According to HSE06 on r2SCAN geometries, an extra Ta atom in amorphous Al2O3 (charge +3, Fermi level at mid-gap, mean over cells' lowest sites) (remark: not checked against measurements; a learned potential made the glass) has a solution energy referenced to the isolated Ta atom of -7.02 eV. At the RPBE on r2SCAN geometries level, a Sb dopant on a C site in W2C (P-31m, trigonal) (most favorable crystallographically distinct site, rich conditions limited only by the pure elements or spontaneous vacancies, no other intermetallics or compounds included) (remark: not checked against measurements) shows a Sb impurity formation energy in the W-rich limit, referenced to bulk Sb of 7.29 eV and a Sb impurity formation energy in the C-rich limit, referenced to bulk Sb of 7.40 eV. According to rev-vdW-DF2 on r2SCAN+rVV10 geometries, one Ar atom in amorphous HfAl2O5 (at one cell's lowest site, centred 2.11 Å from the nearest atom of the undisturbed glass, closest contact Ar to O 2.59 Å) (remark: not checked against measurements; a learned potential made the glass; bonds of the glass change) has an incorporation energy E_inc (free-gas reference, negative means bound) of 2.04 eV. At the DD-PBE0 on r2SCAN geometries level, interstitial Ir in amorphous Y2O3 (charge state +1, E_F at midgap, averaged over the lowest-energy site of each cell) (remark: not checked against measurements; a learned potential made the glass; the glass settled further in some cells) shows a solution energy referenced to the isolated Ir atom of -5.20 eV. At the DFT (r2SCAN) level, interstitial Ga in amorphous W50Si20N30 (relaxation started from the biggest holes in the network, averaged over sites) (remark: not checked against measurements; a learned potential made the glass; the glass settled further at some sites) shows a dissolution energy relative to bulk Ga of 0.74 eV. At the PBEsol on r2SCAN geometries level, interstitial Ru in amorphous As2Se3 (charge state -1, E_F at midgap, averaged over the lowest-energy site of each cell) (remark: not checked against measurements; a learned potential made the glass; the guest binds to a flaw of the glass in some cells; this method may prefer other sites) shows a dissolution energy relative to bulk Ru of -0.20 eV and a solution energy referenced to the isolated Ru atom of -7.97 eV. At the PBEsol on r2SCAN geometries level, interstitial Ni in amorphous Al3O3N (charge state -1, E_F at midgap, averaged over the lowest-energy site of each cell) (remark: not checked against measurements; a learned potential made the glass) shows a dissolution energy relative to bulk Ni of 3.78 eV and a solution energy referenced to the isolated Ni atom of -1.68 eV. According to PBEsol on r2SCAN geometries, a single Ni interstitial in amorphous SiO2 containing one OH group for every six Si atoms (charge state -1, E_F at midgap, averaged over the lowest-energy site of each cell) (remark: not checked against measurements; the glass is a bond-switching model; the glass settled further in some cells) has a dissolution energy relative to bulk Ni of 4.56 eV and a solution energy referenced to the isolated Ni atom of -0.90 eV. According to RPBE on r2SCAN geometries, an In dopant on a Ta site in Ta4N5 (I4/m, tetragonal) (chemical-potential range limited by precipitation of the pure elements or by vacancies forming spontaneously, without other compounds as competing phases) (remark: not checked against measurements) has an In impurity formation energy in the Ta-rich limit, referenced to bulk In of 4.55 eV and an In impurity formation energy in the N-rich limit, referenced to bulk In of 2.78 eV. According to RPBE on r2SCAN geometries, a Cu dopant on a Si site in RhSi (Pnma, orthorhombic) (chemical-potential range limited by precipitation of the pure elements or by vacancies forming spontaneously, without other compounds as competing phases) (remark: not checked against measurements) has a Cu impurity formation energy in the Rh-rich limit, referenced to bulk Cu of 0.75 eV and a Cu impurity formation energy in the Si-rich limit, referenced to bulk Cu of 2.33 eV. According to optB86b-vdW on r2SCAN geometries, In on Ta's site in TaN (P-62m) (the lowest of the inequivalent sites, rich limits set by the pure elements or spontaneous vacancies, ignoring other compounds) (remark: not checked against measurements; may not be converged with the cell's size) has an In impurity formation energy in the Ta-rich limit, referenced to bulk In of 4.00 eV and an In impurity formation energy in the N-rich limit, referenced to bulk In of 1.32 eV. According to r2SCAN+rVV10 on rescaled r2SCAN geometries, the bound F–vacancy pair, with the vacancy on the Al site, in Al3Ni2 (P-3m1, trigonal) (F at V_Al, lowest-energy of the inequivalent Al sites, CN = 2 Al, one Ni shifted from its own sublattice to an Al site, E_f of V_Al included, μ_F from HF releasing H2, μ_Al from pure Al) (remark: not checked against measurements) has a solution energy E_sol excluding zero-point energy of 2.65 eV and a solution energy including r2SCAN zero-point energy of 2.59 eV.